Simulation summary

Zr6CN2 in P-31m, trigonal, (10-10) facet, 9.8 Å film by r²SCAN+SOC => work function φ 3.07 eV